Calculated properties

Crystal & Symmetry & Theory & Result \\
\hline
KTlI2 & R-3m & r2SCAN+rVV10 & density of states effective mass for electrons 0.49 mₑ; effective density of states for electrons at T = 300 K 8.5e+18 per cm³; energy difference between the first and second conduction bands 1.32 eV; hole effective mass m$_{h}$* 1.3 mₑ; density of states effective mass of holes 1.3 mₑ; effective valence band density of states (300 K) 3.8e+19 per cm³ \\
C$_{10}$H$_{10}$CuN$_{4}$O$_{6}$ & P2$_{1}$/c, #14 & r2SCAN+rVV10 & density of states effective mass for electrons 15 mₑ; effective density of states for electrons at T = 300 K 1.4e+21 per cm³; E(next same-spin CB) − E(lowest CB) 0.00 eV; energy of the opposite-spin conduction band minimum above the CBM 0.21 eV; hole effective mass m$_{h}$* 29 mₑ; density of states effective mass of holes 12 mₑ \\
YCrPoO$_{6}$ & P$\bar{3}$1c, #163 & r²SCAN & density of states effective mass for electrons 7.9 mₑ; effective density of states for electrons at T = 300 K 5.6e+20 per cm³; E(next same-spin CB) − E(lowest CB) 0.00 eV; hole effective mass m$_{h}$* 3.0 mₑ; density of states effective mass of holes 5.2 mₑ; effective valence band density of states (300 K) 3e+20 per cm³ \\
Rb$_{3}$SmEr$_{2}$S$_{6}$ & C2/m, #12 & r2SCAN+rVV10 & density of states effective mass for electrons 1.3 mₑ; effective density of states for electrons at T = 300 K 3.8e+19 per cm³; energy difference between the first and second conduction bands 0.48 eV; hole effective mass m$_{h}$* 0.90 mₑ; density of states effective mass of holes 1.7 mₑ; effective valence band density of states (300 K) 5.8e+19 per cm³ \\
SrAg$_{5}$F$_{8}$ & I$\bar{4}$m2, #119 & r²SCAN & density of states effective mass for electrons 5.6 mₑ; effective density of states for electrons at T = 300 K 3.4e+20 per cm³; E(next same-spin CB) − E(lowest CB) 1.59 eV; hole effective mass m$_{h}$* 6.1 mₑ; density of states effective mass of holes 7.4 mₑ; effective valence band density of states (300 K) 5.1e+20 per cm³ \\
C$_{6}$H$_{10}$N$_{8}$O$_{5}$ & P$\bar{1}$, #2 & r2SCAN+rVV10 & density of states effective mass for electrons 7.9 mₑ; effective density of states for electrons at T = 300 K 5.6e+20 per cm³; energy difference between the first and second conduction bands 0.01 eV; hole effective mass m$_{h}$* 6.6 mₑ; density of states effective mass of holes 7.7 mₑ; effective valence band density of states (300 K) 5.3e+20 per cm³ \\
Mn5SnO8 & P1 & r2SCAN+U & density of states effective mass for electrons 0.68 mₑ; effective density of states for electrons at T = 300 K 1.4e+19 per cm³; E(next same-spin CB) − E(lowest CB) 0.30 eV; energy of the opposite-spin conduction band minimum above the CBM 0.00 eV; hole effective mass m$_{h}$* 3.4 mₑ; density of states effective mass of holes 7.8 mₑ \\
MnScInTe3 & Cmcm & r2SCAN+rVV10 & density of states effective mass for electrons 5.6 mₑ; effective density of states for electrons at T = 300 K 3.4e+20 per cm³; E(next same-spin CB) − E(lowest CB) 0.00 eV; hole effective mass m$_{h}$* 0.62 mₑ; density of states effective mass of holes 1.4 mₑ; effective valence band density of states (300 K) 4e+19 per cm³ \\
C$_{22}$H$_{20}$F$_{12}$HgN$_{4}$P$_{2}$ & P$\bar{1}$, #2 & r2SCAN+rVV10 & density of states effective mass for electrons 8.3 mₑ; effective density of states for electrons at T = 300 K 6e+20 per cm³; energy difference between the first and second conduction bands 0.19 eV; hole effective mass m$_{h}$* 1.8 mₑ; density of states effective mass of holes 5.9 mₑ; effective valence band density of states (300 K) 3.6e+20 per cm³ \\
C$_{14}$H$_{18}$Ag$_{2}$I$_{4}$N$_{2}$ & P$\bar{1}$, #2 & r2SCAN+rVV10 & density of states effective mass for electrons 4.4 mₑ; effective density of states for electrons at T = 300 K 2.3e+20 per cm³; energy difference between the first and second conduction bands 0.17 eV; hole effective mass m$_{h}$* 2.6 mₑ; density of states effective mass of holes 3.8 mₑ; effective valence band density of states (300 K) 1.9e+20 per cm³ \\
MgCd2WO6 & P21/c & r²SCAN & density of states effective mass for electrons 1.1 mₑ; effective density of states for electrons at T = 300 K 2.7e+19 per cm³; energy difference between the first and second conduction bands 0.00 eV; hole effective mass m$_{h}$* 3.7 mₑ; density of states effective mass of holes 3.9 mₑ; effective valence band density of states (300 K) 1.9e+20 per cm³ \\
TbLuCu$_{2}$O$_{2}$Se$_{2}$ & P4mm, #99 & r²SCAN & density of states effective mass for electrons 0.25 mₑ; effective density of states for electrons at T = 300 K 3.2e+18 per cm³; energy difference between the first and second conduction bands 0.68 eV; hole effective mass m$_{h}$* 0.83 mₑ; density of states effective mass of holes 2.7 mₑ; effective valence band density of states (300 K) 1.1e+20 per cm³ \\
LiTlMnCl$_{6}$ & P312, #149 & r2SCAN+U+rVV10 & density of states effective mass for electrons 0.43 mₑ; effective density of states for electrons at T = 300 K 7e+18 per cm³; E(next same-spin CB) − E(lowest CB) 0.88 eV; hole effective mass m$_{h}$* 5.4 mₑ; density of states effective mass of holes 8.3 mₑ; effective valence band density of states (300 K) 5.9e+20 per cm³ \\
Ba$_{2}$PoO$_{4}$ & I4/mmm, #139 & r²SCAN & density of states effective mass for electrons 0.32 mₑ; effective density of states for electrons at T = 300 K 4.6e+18 per cm³; energy difference between the first and second conduction bands 0.46 eV; hole effective mass m$_{h}$* 0.14 mₑ; density of states effective mass of holes 0.67 mₑ; effective valence band density of states (300 K) 1.4e+19 per cm³ \\
Cs$_{2}$Se$_{2}$O$_{5}$ & Cm, #8 & r2SCAN+rVV10 & density of states effective mass for electrons 3.9 mₑ; effective density of states for electrons at T = 300 K 1.9e+20 per cm³; energy difference between the first and second conduction bands 0.70 eV; hole effective mass m$_{h}$* 5.9 mₑ; density of states effective mass of holes 5.6 mₑ; effective valence band density of states (300 K) 3.3e+20 per cm³ \\
BaNdAgTe$_{2}$Se & Cmcm, #63 & r2SCAN+rVV10 & density of states effective mass for electrons 0.56 mₑ; effective density of states for electrons at T = 300 K 1e+19 per cm³; energy difference between the first and second conduction bands 0.31 eV; hole effective mass m$_{h}$* 0.53 mₑ; density of states effective mass of holes 0.64 mₑ; effective valence band density of states (300 K) 1.3e+19 per cm³ \\